Formula	Symmetry	Case	Functional	Remark	Result	experiment
Hf$_{3}$Ta$_{2}$S$_{6}$Se$_{4}$	Cm	-	rev-vdW-DF2	-	formation energy -1.33 eV per atom	-
BeCdO2	I-42d	N substituting for O, 12.5% N	PBE0	-	calculated largest energy gap near the Fermi level 2.530 eV; calculated electronic gap between occupied and empty levels 2.530 eV; M$_{tot}$ per cell 1 μB; maximum local spin moment 0.560 μB	-
Zr$_{2}$Ge$_{3}$SiN$_{8}$	Imm2	neutral Zr vacancy, 28-atom supercell, referenced to the pure elements	vdW-DF3-opt2	doubtful: it includes the strain energy of another functional's geometry	formation enthalpy 9.83 eV	-
LaAg4Si2	P2/m	-	DFT-PBEsol	-	near-Fermi-level density of states (DOS, window half-width ≈ 0.4 eV) 0.334 states/eV per atom	-
LiSr$_{2}$CuO$_{4}$	P4/mmm	neutral Cu on the Li site, 32-atom supercell	DFT-r2SCAN	doubtful	M$_{tot}$ per cell 0.222 μB; maximum local spin moment 0.165 μB	-
Sc$_{2}$AgGa	P4/mmm	(110) slab, 7.0 Å thick layer	SOGGA	-	near-Fermi-level density of states (DOS, window half-width ≈ 0.2 eV) 1.085 states/eV per atom	-
LaPtSb	P6$_{3}$mc	neutral La vacancy, 24-atom supercell	DFT-r2SCAN	doubtful	near-Fermi-level density of states (DOS, window half-width ≈ 0.4 eV) 0.440 states/eV per atom	-
Ti3NbGe5Si3	P2	Bi substituting for Ge (next to 4 Ge, 1 Nb, 5 Si and 4 Ti), 1 in 15	optB88-vdW	doubtful: it includes the strain energy of another functional's geometry	substitution energy E$_{sub}$ 1.81 eV	-
rock-salt zinc oxide	Fm-3m	-	DFT-HSE06	-	calculated largest energy gap near the Fermi level 2.528 eV; calculated electronic gap between occupied and empty levels 2.528 eV	ZnO (phase not stated): band gap 3.37 eV (direct, bulk, approximate)
strontium iodide (SrI$_{2}$)	R-3m	sheet, thickness of 2 layers	DFT (LDA)	-	cleavage energy 0.10 J m⁻²	-
La$_{2}$Ag$_{2}$Al$_{3}$	C2/m	Ni on the Al site (5-fold site), substitution level 1/12	DFT (LDA)	doubtful: it includes the strain energy of another functional's geometry	substitution energy E$_{sub}$ 0.53 eV	-
La$_{2}$Fe$_{3}$	P-3m1	-	DFT-PBEsol	-	lowest ω$_{opt}$(Γ) (< 0 if imaginary) 39.45 cm-1	-